compound	space group	method	result
Nb2MnRu	P4/mmm	DFT (r2SCAN)	interband ε2 (3 eV) 27; interband ε2 (5 eV) 20
Co2SnP	Pmmn	DFT (r2SCAN)	interband ε2 (3 eV) 15; interband ε2 (5 eV) 13
tetragonal HfRh4	I4/m, tetragonal	DFT (r2SCAN)	interband ε2 (3 eV) 18; interband ε2 (5 eV) 8.9
tetragonal La6Sn3N2	I4/mmm, tetragonal	DFT (r2SCAN)	interband ε2 (3 eV) 12; interband ε2 (5 eV) 7.5
tetragonal YPd6Ge	P4/mmm, tetragonal	DFT (r2SCAN)	interband ε2 (3 eV) 18; interband ε2 (5 eV) 8.5
hexagonal MgCuGa	P-62m, hexagonal	DFT (r2SCAN)	interband ε2 (0.5 eV) 117; interband ε2 (0.75 eV) 92; interband ε2 (1 eV) 54; interband ε2 (1.25 eV) 33; interband ε2 (1.5 eV) 24; interband ε2 (2 eV) 19
tetragonal Ti3AuIn2	P4/mmm, tetragonal	DFT (r2SCAN)	interband ε2 (3 eV) 12; interband ε2 (5 eV) 15
NbIr7	Fm-3m	DFT (r2SCAN)	interband ε2 (0.5 eV) 78; interband ε2 (0.75 eV) 72; interband ε2 (1 eV) 51; interband ε2 (1.25 eV) 46; interband ε2 (1.5 eV) 48; interband ε2 (2 eV) 42